Computed values

When the (10-10) surface of La2RhAs2 (P63/mmc) (11.0 Å film) is calculated with rev-vdW-DF2 (remark: doubtful: it includes the strain energy of another functional's geometry), the surface energy is 1.36 J m⁻².

We ran HSE06 hybrid DFT on Au₂SnSb (112̄0) (R3m) (6.2 Å slab) (remark: doubtful: it includes the strain energy of another functional's geometry) and found that its surface energy is 0.45 J m⁻².

When Co₆PdNi (112̄0) (P3m1) (6.3 Å slab) is calculated with HSEsol (remark: doubtful: it includes the strain energy of another functional's geometry), the surface energy is 1.74 J m⁻².

We ran HSE06 hybrid DFT on the (010) surface of KNaPdS2 (Cmc21) (22.0 Å film) and found that its surface energy is 0.51 J m⁻².

We ran HSE12s+SOC on HfPdGa₂ (100) (Pnma) (9.8 Å slab) (remark: doubtful: it includes the strain energy of another functional's geometry) and found that its surface energy is 1.85 J m⁻².

We ran r2SCAN meta-GGA on CdHg₂STe₂ (100) (Imm2) (4.5 Å slab) and found that its surface energy is 0.19 J m⁻².

We ran AM05 on Zr₆SnBi₂ (101̄0) (P6̄2m) (13.3 Å slab) (remark: doubtful: it includes the strain energy of another functional's geometry) and found that its surface energy is 1.47 J m⁻².

When Zr₄CN₃ (110) (P4/mmm) (11.5 Å slab) is calculated with rVV10 (remark: doubtful: it includes the strain energy of another functional's geometry), the surface energy is 1.72 J m⁻².

When Hf₄TiC₂N₃ (010) (Immm) (9.0 Å slab) is calculated with GGA-PBEsol, the surface energy is 1.64 J m⁻².

When the (100) surface of Al3PAs2 (I-4m2) (6.0 Å film) is calculated with MACE-MPA-0 (machine-learned potential), the surface energy is 0.69 J m⁻².

When Ru₅GeSi₄ (110) (P4/mmm) (6.2 Å slab) is calculated with GGA-PBEsol, the surface energy is 1.90 J m⁻².

We ran GGA-PBEsol on Rb₂VCl₃F (100) (Immm) (8.4 Å slab) (remark: not the ground state) and found that its surface energy is 0.30 J m⁻².

When tetragonal CaCl₂ (101) (3.5 Å slab) is calculated with HSE06 hybrid DFT, the surface energy is 0.32 J m⁻².

We ran MACE-MPA-0 (machine-learned potential) on Zn₃S₂Te (101̄0) (P6₃mc) (3.4 Å slab) and found that its surface energy is 0.35 J m⁻².

We ran HSE06 hybrid DFT on AgCu₉ (010) (C2/m) (5.4 Å slab) (remark: doubtful: it includes the strain energy of another functional's geometry) and found that its surface energy is 1.31 J m⁻².

We ran DFT-LDA on NaLiBe₂As₂ (112̄0) (P3̄m1) (5.7 Å slab) (remark: doubtful: it includes the strain energy of another functional's geometry) and found that its surface energy is 0.90 J m⁻².